Q: What does r2SCAN+rVV10 give for an M-phase (P21/c) ZrO2 (-101) film with 8 layers of metal ions and vacuum on both sides (ε_∥ = +3% (biaxial), no surface passivation) (remark: not checked against measurements)?
A: The distance between cation planes 1 and 2, counting inward from the surface (average of top and bottom faces) is 1.670 Å, the distance between cation planes 2 and 3, counting inward from the surface (average of top and bottom faces) is 1.809 Å, the distance between cation planes 3 and 4, counting inward from the surface (average of top and bottom faces) is 1.929 Å and the distance between cation planes 4 and 5, counting inward from the surface (average of top and bottom faces) is 1.816 Å.

Task: estimate the r2SCAN+rVV10 result for a free-standing (110) film of 8 cation layers cut from polar orthorhombic (Pca21) Hf0.5Zr0.5O2 (polar axis c, Hf and Zr in alternate planes, in-plane lattice relaxed, with areas as cut, bare) (remark: not checked against measurements).
Answer: distance between cation planes 1 and 2, counting inward from the surface (average of top and bottom faces) 1.284 Å, distance between cation planes 2 and 3, counting inward from the surface (average of top and bottom faces) 2.229 Å, distance between cation planes 3 and 4, counting inward from the surface (average of top and bottom faces) 1.477 Å and distance between cation planes 4 and 5, counting inward from the surface (average of top and bottom faces) 2.130 Å

Q: What does r2SCAN+rVV10 give for a free-standing (210) slab of antipolar orthorhombic (Pbca) HfO2 with 8 cation layers (clean slab, indexed to a 10.0 × 5.2 × 5.0 Å bulk cell) (remark: not checked against measurements)?
A: The distance between cation planes 1 and 2, counting inward from the surface (average of top and bottom faces) is 1.272 Å, the distance between cation planes 2 and 3, counting inward from the surface (average of top and bottom faces) is 2.228 Å, the distance between cation planes 3 and 4, counting inward from the surface (average of top and bottom faces) is 1.466 Å and the distance between cation planes 4 and 5, counting inward from the surface (average of top and bottom faces) is 2.116 Å.

Task: estimate the r2SCAN+rVV10 result for C2/m β-Ga2O3 as a free-standing (100) film of 6 cation layers (2×1 slab supercell, top and bottom each binding 1 NH3 per 35 Å² cell, (hkl) in the 12.2 × 3.0 × 5.8 Å setting) (remark: not checked against measurements).
Answer: distance between cation planes 1 and 2, counting inward from the surface (average of top and bottom faces) 2.971 Å, distance between cation planes 2 and 3, counting inward from the surface (average of top and bottom faces) 2.950 Å and distance between cation planes 3 and 4, counting inward from the surface (average of top and bottom faces) 2.969 Å